DFT results

| Compound | Symmetry | System | Method | Remark | Maximum site-projected spin moment [μB] |
|---|---|---|---|---|---|
| orthorhombic Al3InP3As | Pmm2, #25 | neutral aluminum vacancy defect (site 3 of 3), 32-atom cell | PBEsol | - | 0.152 |
| tetragonal FeLaBaO4(100) surface | I4mm, #107 | 5.6 Å film | HISS | - | 4.152 |
| SrNi2F6 | P-31m | (11-20) surface, 10.4 Å film | r²SCAN | - | 1.754 |
| orthorhombic VRb2F5 | Immm, #71 | - | HSE06 | - | 1.874 |
| MgSnFeF6 | C2 | - | r2SCAN+rVV10 | - | 3.517 |
| BaGdO3 | R-3c | (10-10) surface, 7.1 Å film | r²SCAN | - | 6.878 |
| Cs2ReFBr5 | I4mm | - | r²SCAN | not the ground state | 1.618 |
| tetragonal MoZrO4(110) surface | I4_1/amd, #141 | 3.5 Å film | HISS | - | 1.285 |